First-principles data

Task: estimate the r²SCAN result for the (001) face of Ba2GaSn3 [No. 8] (outermost layer Sn, subsurface Ba).
Answer: mean surface excess energy per unit area 0.43 J m⁻² and mean tensile surface stress τ (in-plane average) 0.9 N/m

Q: What does r²SCAN give for the (0001) face of Mn2Ge [No. 189] (outermost layer Mn3Ge2, subsurface Mn3Ge and, on the other side, outermost layer Mn3Ge, subsurface Mn3Ge2)?
A: The mean surface excess energy per unit area is 1.47 J m⁻² and the mean tensile surface stress τ (in-plane average) is 0.0 N/m.

Q: What does r²SCAN give for the (0001) face of Zr2Ta3Ir [No. 194] (outermost layer Ir, subsurface Zr and, on the other side, outermost layer Zr, subsurface 3 Ta)?
A: The mean surface excess energy per unit area is 2.88 J m⁻² and the mean tensile surface stress τ (in-plane average) is 2.3 N/m.

Task: estimate the r²SCAN result for the (100) face of C15 ScFe2 (outermost layer 2 Fe, subsurface Sc and, on the other side, outermost layer Sc, subsurface 2 Fe).
Answer: mean surface excess energy per unit area 2.10 J m⁻² and mean tensile surface stress τ (in-plane average) 1.0 N/m

Q: What does r²SCAN give for the (001) face of ordered Ba0.5Ca1.5Zn [No. 99] (outermost layer Ba, subsurface Zn and, on the other side, outermost layer Ca, subsurface Zn, Ca and Ca)?
A: The mean surface excess energy per unit area is 0.37 J m⁻² and the mean tensile surface stress τ (in-plane average) is 0.1 N/m.

Q: What does r²SCAN give for the (10-10) surface of C14 WBe2 [P63/mmc] (ending in half a plane of Be over 2 Be and 2 Be and, on the other side, ending in half a plane of Be over W2Be)?
A: The mean surface excess energy per unit area is 3.52 J m⁻² and the mean tensile surface stress τ (in-plane average) is 2.4 N/m.

Task: estimate the r²SCAN result for the (10-11) face of AlSiCN [No. 156] (outermost layer Al, subsurface N and, on the other side, outermost layer Si, subsurface C).
Answer: mean surface excess energy per unit area 3.25 J m⁻² and mean tensile surface stress τ (in-plane average) -1.0 N/m

Q: What does r²SCAN give for the (011) surface of NiIr2 [Immm] (ending in Ir over Ir and, on the other side, ending in Ni over Ir)?
A: The mean surface excess energy per unit area is 2.73 J m⁻² and the mean tensile surface stress τ (in-plane average) is 1.9 N/m.